DFT results

At the PET-OMat-S (machine-learned potential) level, the MoN2(11-20) surface (P-6m2) (film thickness 11.5 Å) shows a surface energy of 2.50 J m-2.
According to r²SCAN+D3(BJ), the Ca3Ge2In3Rh(10-10) surface (P-62m) (film thickness 12.7 Å) has a calculated VBM–CBM gap of 0.00 eV.